wurtzite-type ZnO with beryllium substituted on 25% of the cation sites, stress-free, Zn36Be12O48 SQS supercell, one configuration by HSE06 (remark: not checked against measurements) => a lattice parameter 3.106 Å, unit-cell edge c 4.995 Å
Al/Ta co-substituted Pca2₁ ZrO2 (Al on 6.25% of cation sites, Ta on 6.25% of cation sites), (001) film, equibiaxial strain -2%, one SQS realization, cell contents Zr28Al2Ta2O64 by LDA (remark: not checked against measurements) => a lattice parameter 5.103 Å, lattice parameter b 4.877 Å, unit-cell edge c 5.076 Å
layered hexagonal Ga0.75Sc0.25N doped with 16.7 cat% Lu, held flat, stress-free, Ga28Sc12Lu8N48 SQS supercell, one configuration by r2SCAN (remark: not checked against measurements) => a lattice parameter 3.517 Å, unit-cell edge c 4.620 Å
wurtzite AlN with Ca on 16.7% of the cation sites and Hf on 16.7% of the cation sites, (0001) film at +3% biaxial strain, one quasi-random Al32Ca8Hf8N48 cell by r2SCAN+rVV10 (remark: not checked against measurements) => a lattice parameter 3.397 Å, unit-cell edge c 4.970 Å
rock salt GaN with Zn on 4.17% of the cation sites and Zr on 4.17% of the cation sites, stress-free, one quasi-random Ga44Zn2Zr2N48 cell by LDA (remark: not checked against measurements) => a lattice parameter 4.208 Å
rock salt Al0.75Sc0.25N with In on 16.7% of the cation sites, stress-free, one quasi-random Al28Sc12In8N48 cell by r2SCAN+rVV10 (remark: not checked against measurements) => a lattice parameter 4.283 Å
wurtzite-type AlN with yttrium substituted on 8.33% of the cation sites, (0001) film, equibiaxial strain -3%, one SQS realization, cell contents Al44Y4N48 by PBEsol (remark: not checked against measurements) => a lattice parameter 3.079 Å, unit-cell edge c 5.135 Å
layered hexagonal (held flat) GaN with B on 4.17% of the cation sites, clamped to the wurtzite phase's (0001) plane at +3% biaxial strain, one quasi-random Ga46B2N48 cell by r2SCAN (remark: not checked against measurements) => a lattice parameter 3.252 Å, unit-cell edge c 4.902 Å